Q: What does r2SCAN+rVV10 on rescaled r2SCAN geometries give for the S_i defect in RuAl (Pm-3m) (H2S and H2 partial pressures of 1 bar each, compound formation neglected) (remark: not checked against measurements)?
A: The log10 of the solubility in S atoms per host atom (100 °C) is -41.5, the log10 of the solubility in S atoms per host atom (400 °C) is -24.3 and the log10 of the solubility in S atoms per host atom (800 °C) is -16.2.

Task: estimate the optB88-vdW//rev-vdW-DF2 result for the reaction Ru(chd)(CO)3* → Ru(cyclo[CH2CHCHCHCHCH])(CO)3* + H* on Ru(0001) precovered with 7.5 NH per nm² (1.59 nm² cell, chd: 1,3-cyclohexadiene) (remark: the same calculation in rev-vdW-DF2 missed its lab check on clean surfaces' barriers; a lower path, on which other bonds change too, may exist).
Answer: activation barrier from the adsorbed reactant 1.74 eV, energy of the transition state relative to the gas-phase reactant -0.95 eV and energy of the transition state less that on the clean surface, both relative to the gas 1.91 eV

Task: estimate the harmonic transition-state theory on optB88-vdW//rev-vdW-DF2 result for the elementary step HCOOH* + * → COOH* + H* on Rh(211) (remark: the same calculation in rev-vdW-DF2 missed its lab check on barriers).
Answer: log10 of the forward rate constant in s⁻¹ (200 °C) 10.8, log10 of the forward rate constant in s⁻¹ (300 °C) 11.0, log10 of the forward rate constant in s⁻¹ (400 °C) 11.2, log10 of the backward rate constant in s⁻¹ (300 °C, per site at unit coverages) 6.2 and log10 of the reaction probability per collision from the gas (300 °C) 0.0

Q: What does PBE0-D3(BJ) give for the gas-phase reaction Al(C2H5)2(EtCp) → AlH(C2H5)(EtCp) + C2H4?
A: The magnitude of the transition state's imaginary frequency is 603 cm-1, the C-H distance in the transition state (breaking bond) is 1.75 Å, the Al-C distance in the transition state (breaking bond) is 2.181 Å and the Al-H distance in the transition state (forming bond) is 1.676 Å.

Task: estimate the r2SCAN result for an O atom (neighbours Ga at 1.87 Å (which has 5 O), Zn at 1.92 Å (4 O), In at 2.04 Å (5 O); 2.71 Å from the defect) at an O vacancy (charge 0; the missing O was bonded to 1 In and 2 Ga; nearest metals In at 1.6 Å, Ga at 1.7 Å, Ga at 2.1 Å, Ga at 3.5 Å and Ga at 3.7 Å) in amorphous In-Ga-Zn oxide (In:Ga:Zn = 1:2:1) (remark: such values missed their lab check; a learned potential made the glass).
Answer: quadrupole coupling C_Q of ¹⁷O 5.25 MHz and field-gradient asymmetry η 0.61

Q: What does r2SCAN + Kubo-Greenwood on PBEsol geometries give for randomly placed interstitial O atoms in Al3Nb (I4/mmm) (D022 structure, 12.0 per 100 lattice sites, atoms at rest, averaged over directions) (remark: not checked against measurements; the cells have too few levels near the Fermi level for a sure extrapolation; the true value may be far higher, owing to localization; the host has few or slow carriers, so it may be off severalfold; functionals differ widely on it)?
A: The residual resistivity is 789 μΩ cm and the residual resistivity per defect concentration is 66 μΩ cm per % of sites.

Task: estimate the r2SCAN result for an O atom (bonded to 2 In, 1 Ga and 1 Zn; 2.65 Å from the defect) at an O vacancy holding two H (charge +2; as one H on metal and a hydroxyl; the missing O was bonded to 1 Ga and 2 Zn; nearest metals Ga at 1.8 Å, Zn at 2.5 Å, Zn at 2.8 Å, In at 3.1 Å and Ga at 3.7 Å) in low-density a-InGaZnO4 model with ρ = 4.75 g·cm⁻³ (remark: such values missed their lab check; a learned potential made the glass).
Answer: quadrupole coupling C_Q of ¹⁷O -2.27 MHz and field-gradient asymmetry η 0.64

Task: estimate the DD-PBE0 on HSE06 geometries result for La on Hf's site in monoclinic HfO2 (P21/c) (charge 0, spin 1/2, about C1 symmetry, nucleus: Hf with 7 O at 2.03 to 2.22 Å, 3.12 Å from the atom with the most spin).
Answer: net spin on the atom (in its Voronoi cell) -0.004 electrons

Task: estimate the transition-state theory on ωB97M-V//r2SCAN+rVV10 result for the reaction O-H* + HfCl4 → O-HfCl3* + HCl at a full inhibitor layer of trimethoxy(propyl)silane (bound by Si(nPr)(OMe)3 + H* → SiC5H13O2* + CH4O; 2.0 per nm²), less one molecule per cell, on amorphous TiO2 surface with an OH density of 4.1 nm⁻² (at a gas pressure of 10 Pa, in a 1.46 nm² simulation cell) (remark: not checked against measurements; one patch of a glass that a learned potential made; with estimated vibrations).
Answer: Arrhenius activation energy of desorption of the gaseous product (250 °C) 0.54 eV and log10 of the rate constant of desorption of the gaseous product in s⁻¹ (250 °C) 10.6

Q: What does HSE06 give for L12 Ni3Sn (Pm-3m) (r2SCAN structure)?
A: The product ρλ of resistivity and mean free path (constant mean free path) is 28.4 ×10⁻¹⁶ Ω m².

Task: estimate the a collision-limit estimate on CCSD(T)//PBE0-D3(BJ) with Lindemann falloff result for the gas-phase reaction Al(CH3CH(CH2)CH3)2F → Al(CH3CH(CH2)CH3)2 + F (remark: not checked against measurements).
Answer: log10 of an upper bound on the rate constant in s⁻¹ (300 °C, in 100 Pa of N2) -43.6

Q: What does harmonic transition-state theory on rev-vdW-DF2 give for the reaction IrF5* → IrF4* + F* on Ir(211) (remark: this method missed its lab check on barriers)?
A: The log10 of the forward rate constant in s⁻¹ (200 °C) is 11.6, the log10 of the forward rate constant in s⁻¹ (300 °C) is 11.8, the log10 of the forward rate constant in s⁻¹ (400 °C) is 12.0 and the log10 of the backward rate constant in s⁻¹ (300 °C, per site at unit coverages) is 4.4.

Task: estimate the r2SCAN+rVV10 result for HF adsorbed on fluorinated β-Ga2O3(010) with 2.9 terminal and 8.7 bridging F per nm² (0.73 intact molecules per nm²) (remark: the surface is metastable, as it has a lower form).
Answer: net Bader charge on the adsorbate 0.01 e and vacuum level shift on adsorption -0.14 eV

Task: estimate the r2SCAN-D4//ωB97X-D3(BJ) result for the gas-phase dissociative ionization e⁻ + HfF(NMe2)3 → HfF(NMe2)2⁺ + NMe2 + 2 e⁻ (remark: not checked against measurements).
Answer: thermochemical threshold energy at 0 K 9.85 eV

Q: What does ωB97M(2)//PBE0-D3(BJ) give for the gas-phase reaction B(NEt2)3 → B(NHEt)(NEt2)2 + C2H4 (remark: not checked against measurements)?
A: The reaction enthalpy at 298 K is 75.4 kJ/mol.

Q: What does r2SCAN give for CoSi2 (Fm-3m) (fluorite-type structure, under a constant hydrostatic pressure of 8 GPa, in tension along [100], other stresses relaxed, stress and strain counted from the hydrostatic state) (remark: run without spin, though a magnetic state lies lower at the highest stress; past the first instability in r2SCAN)?
A: The lowest phonon frequency (over a small supercell's wavevectors without the translations, negative if imaginary, at 15% tensile strain) is -1.89 THz, the lowest phonon frequency (over a small supercell's wavevectors without the translations, negative if imaginary, at 17.5% tensile strain) is -2.32 THz, the lowest phonon frequency (over a small supercell's wavevectors without the translations, negative if imaginary, at 20% tensile strain) is -2.91 THz, the lowest phonon frequency (over a small supercell's wavevectors without the translations, negative if imaginary, at 32.5% tensile strain) is -1.47 THz and the lowest phonon frequency (over a small supercell's wavevectors without the translations, negative if imaginary, at 50% tensile strain) is -5.43 THz.

Q: What does G₀W₀@r2SCAN + r2SCAN+rVV10 relaxation energies give for the Sn_Zn defect in zinc-blende ZnTe (remark: spin-orbit coupling matters here, and is left out; a charge may not be stable; not converged with the cell's size; not checked against measurements)?
A: The transition level above valence band (0/-2) is 2.55 eV.

Q: What does r2SCAN give for an O vacancy with added 2 F near the interface of amorphous HfO2 on amorphous InGaZn4O7 (6.7 Å into the amorphous InGaZn4O7 from interface 1) (remark: one site in one model; a lower structure may be missing; a nearby site is lower; a lower state of another sort isn't counted; not checked against measurements)?
A: The binding energy (positive if bound) relative to 2 separate atoms of interstitial F 6.1 Å into the amorphous InGaZn4O7 (Fermi level at the VBM of amorphous InGaZn4O7) is 1.20 eV, the binding energy (positive if bound) relative to 2 separate atoms of interstitial F 6.1 Å into the amorphous InGaZn4O7 (Fermi level at mid-gap of amorphous InGaZn4O7) is 1.20 eV and the binding energy (positive if bound) relative to 2 separate atoms of interstitial F 6.1 Å into the amorphous InGaZn4O7 (Fermi level at the CBM of amorphous InGaZn4O7) is 1.20 eV.

Task: estimate the ωB97M-V//ωB97X-D3(BJ) result for gaseous TaH2F2⁺ (cation of: difluorodihydridotantalum).
Answer: ground-state spin multiplicity 1

Task: estimate the HSE06 on r2SCAN+rVV10 geometries result for Er-doped wurtzite GaN with Er on 8.33% of cation sites (unstressed, one Ga44Er4N48 SQS, +P to −P along the lowest unconstrained path located, 48 f.u. switched) (remark: not checked against measurements).
Answer: switching barrier 94.0 meV per formula unit

Task: estimate the HSE06 result for Sr-doped polar orthorhombic Hf0.5Zr0.5O2 (Pca2₁) with Sr on 9.38% of cation sites and charge-compensating vacancies on 4.69% of O sites (unstressed, one Zr15Hf14Sr3O61 special quasi-random structure, single-domain, long axis labelled 1, positive 3 along the polarization relative to the fluorite parent phase) (remark: not checked against measurements).
Answer: elastic constant C44 73 GPa, elastic constant C55 54 GPa and elastic constant C66 82 GPa

Task: estimate the r2SCAN result for a Ga atom (bonded to 4 O; 3.70 Å from the defect) at an O vacancy holding one H (charge -1; as H on metal; the missing O was bonded to 2 Ga and 1 Zn; nearest metals Ga at 1.3 Å, Ga at 2.0 Å, Zn at 2.1 Å, Ga at 3.1 Å and Ga at 3.3 Å) in amorphous GaZnO_x (Ga/Zn = 2/1) (remark: not checked against measurements; a learned potential made the glass; metals trap two of the electrons, and in HSE06 such forms are almost never as stable as charge +1; without the cell's charged background, about 0.2 eV higher per unit of positive charge; with the core hole its sign may differ).
Answer: initial-state Ga 1s binding-energy shift (relative to its element's mean in the defect-free film) 0.08 eV and initial-state Ga 1s binding-energy shift (relative to the same atom without the defect) -0.14 eV

Q: What does transition-state theory on ωB97M(2)//PBE0-D3(BJ) give for the gas-phase reaction InH2(vinyl) → InH3 + C2H2 (remark: not checked against measurements)?
A: The log10 of the high-pressure rate constant in s⁻¹ (200 °C) is -10.6, the log10 of the high-pressure rate constant in s⁻¹ (300 °C) is -6.4 and the log10 of the high-pressure rate constant in s⁻¹ (400 °C) is -3.4.

Q: What does PBEsol + Boltzmann transport with a constant relaxation time give for ZrBe5 (P6/mmm) (structure optimized with r2SCAN) (remark: the same calculation in r2SCAN missed its lab check on Hall coefficients for a constant mean free path)?
A: The ordinary weak-field Hall coefficient at 295 K (negative if electron-like) (field along a) is 7.61 ×10⁻¹⁰ m³/C, the ordinary weak-field Hall coefficient at 295 K (negative if electron-like) (field along c) is 12.6 ×10⁻¹⁰ m³/C and the ordinary weak-field Hall coefficient at 295 K (negative if electron-like) (averaged over directions) is 9.28 ×10⁻¹⁰ m³/C.